With PET-OMat-S (machine-learned potential), we obtain for the (110) surface plane of Cs-Rb-Au compound CsRbAu2 [Amm2, no. 38] (slab thickness = 12.1 Å) a γ_surf of 0.1 J m-2.

Calculations on substitutional platinum on the palladium site in Pd-Ag-Zn compound Pd2AgZn [Fm-3m, no. 225] (substitution level 1/16) with r2SCAN yield a ΔE_sub of 0.1 eV.

With LDA, we obtain for substitutional niobium on the tantalum site in tantalum tungsten carbide (Ta2W3C5) [P-6m2, no. 187] (with 25% niobium) a density of states within about 0.4 eV of the Fermi energy of 0.426 states/eV per atom.

Calculations on AgNi2AsO6 [R3] with r²SCAN+rVV10 yield a max. atomic spin moment ms of 1.618 Bohr magnetons.

With PBEsol, we obtain for substitutional platinum on the aluminum site in D03 Fe3Al (substitution level 1/8) a density of states within about 0.4 eV of the Fermi energy of 0.998 states/eV per atom, a spin polarization near the Fermi level of -24.61 %, a total spin magnetic moment of the cell of 48.64 Bohr magnetons and a max. atomic spin moment ms of 2.411 Bohr magnetons.

With PBEsol, we obtain for C2 N2 Ta1 Zr3(11-20) [R-3m, no. 166] (slab thickness = 8.0 Å) a work function of 3.1 eV.

Calculations on manganese copper iron germanide (MnCuFeGe3) [Imma, no. 74] with r2SCAN yield a mean separation ⟨d⟩ between copper and its 10 closest neighbors of 2.541 angstrom.

With HSE06, we obtain for the La-Y-Ni-Au compound La5YNi4Au4 [P-1, no. 2] a density of states within about 0.4 eV of the Fermi energy of 0.559 states/eV per atom and an excess enthalpy over a mechanical mixture of C2/m La3Ni2Au2 and C2/m Y3Ni2Au2 of 9.218 meV atom⁻¹.

Calculations on Sn3PtS8 [P2/m] with HSE06+D3 yield a calculated minimum direct energy gap of 2.535 eV.

Calculations on the (100) surface plane of gold tin antimonide (AuSn4Sb2) [C2/m, no. 12] (slab thickness = 11.9 Å) with r2SCAN yield a work function of 4.1 eV.

With HSE06, we obtain for PbFCl-type GdOCl(100) (slab thickness = 3.9 Å) an electron affinity (EA) of 1.8 eV.

Calculations on the (100) surface plane of calcium nickel germanide (CaNiGe) [P4/nmm, no. 129] (slab thickness = 6.2 Å) with HISS (remark: doubtful: it includes the strain energy of another functional's geometry) yield a γ_surf of 0.9 J m-2.

Calculations on the (101) surface of Ti3RhPt2 [P4/mmm] (10.9 Å film) with mBEEF (remark: doubtful: it includes the strain energy of another functional's geometry) yield a γ_surf of 2.3 J m-2.

Calculations on the Fe-Pd-Au compound FePd6Au5 [Cmmm, no. 65] with SevenNet-0 (machine-learned potential) yield a Voigt–Reuss–Hill shear modulus of 27.93 GPa, a Young's modulus (Voigt–Reuss–Hill average) of 78.95 GPa, an isotropic Poisson ratio (VRH) of 0.413, a vL (polycrystal) of 3.643 km s⁻¹, an aggregate shear-wave velocity VS of 1.401 km s⁻¹ and a Debye temperature derived from elastic moduli of 186.5 K.

Calculations on the (100) surface of RbKSb2S4 [C2] (19.0 Å film) with TASK yield an E_vac − E_VBM of 4.9 eV.

Calculations on the (0001) surface plane of Pt-Au compound Pt7Au2 [P-31m, no. 162] (slab thickness = 13.7 Å) with PBEsol yield a work function of 5.9 eV.

Calculations on Cd2SeTe [P4/nmm] with r2SCAN yield a density of states within about 0.4 eV of the Fermi energy of 0.266 states/eV per atom.

Calculations on a (001) film of YFe4Sn6 (about 9 Å thick (on the ordered crystal's own axes), with Ge for the outermost Sn) with AM05 yield a calculated E_gap of 0.0 eV.

Calculations on substitutional palladium on the gallium site in 2H-GaAs (substitution level 1/18) with r²SCAN+rVV10 yield a max. atomic spin moment ms of 0.251 Bohr magnetons.

With r²SCAN+D3(BJ)+SOC, we obtain for the (111) surface plane of francium palladium bromide (Fr2PdBr6) [Fm-3m, no. 225] (slab thickness = 6.2 Å) a calculated E_gap of 1.3 eV.

With MACE-MPA-0 (machine-learned potential), we obtain for La3SmN4 [Pm-3m] a bulk elastic modulus of 132 GPa.

With HSE06, we obtain for Cs1 H1 Na1 P1(11-20) [P3m1, no. 156] (slab thickness = 5.1 Å) a calculated minimum direct energy gap of 0.996 eV.

Calculations on a (010) slab of strontium gold silver germanide (SrAu2AgGe) (thickness ≈ 9 Å, indexed as {100} in the underlying tetragonal cell) with r2SCAN yield a work function of 3.6 eV.

With DD-r²SCANH, we obtain for a neutral fluorine vacancy defect (site 3 of 3) in cesium copper fluoride (Cs3CuF6) [P-1, no. 2] (supercell of 30 atoms) (remark: doubtful) a calculated largest gap near EF of 5.251 eV.